Calculated properties

When LaMgAg$_{2}$ intermetallic (space group R$\bar{3}$m, #166) is calculated with r²SCAN, the shear elastic modulus is 20.7 GPa, the Young's modulus E is 55.4 GPa, the transverse contraction ratio is 0.33, the D$_{calc}$ is 6.54 g/cm3, the bulk modulus B is 54.1 GPa and the universal elastic anisotropy (A$_{U}$) is 0.56.
We ran r²SCAN on CaMgIn$_{4}$S$_{8}$ (calcium magnesium indium sulfide) (space group R3m, #160) and found that its average Bader volume of Ca is 14.8 Å3, its average Bader volume of Mg is 5.8 Å3, its average Bader volume of In is 16.7 Å3 and its average Bader volume of S is 30.4 Å3.
We ran r2SCAN+rVV10 on C$_{13}$H$_{14}$N$_{4}$S (space group Pc, #7) and found that its average Bader charge of C is 0.27 e, its average Bader charge of H is 0.13 e, its average Bader charge of N is -1.31 e and its average Bader charge of S is -0.12 e.
When C10H18N2O5 (space group P21) is calculated with r2SCAN+rVV10, the mean atomic volume is 8 Å^3/atom.